MgNiO$_6$Si$_2$ [C2/c, #15] by r²SCAN+U → magnetization M 0.00 μB/atom
Cd$_4$Ga$_2$O$_7$ [P6$_3$/mmc, #194] by r2SCAN → magnetization M 0.00 μB/atom
Ca$_4$GaSi$_3$ [Pmm2, #25] by r2SCAN → magnetization M 0.00 μB/atom
Ca$_2$Ge$_3$Pd [P6/mmm, #191] by r2SCAN → magnetization M 0.00 μB/atom
Cu$_2$In$_2$S$_6$Si [Cc, #9] by r²SCAN+rVV10 → magnetization M 0.00 μB/atom
1T-titanium ditelluride by vdW-DF3-opt2 → magnetization M 0.00 μB/atom
Mg2InPN4 [Pmn21] by r2SCAN → magnetization M 0.00 μB/atom
IO$_6$ScSr [P312, #149] by r2SCAN → magnetization M 0.00 μB/atom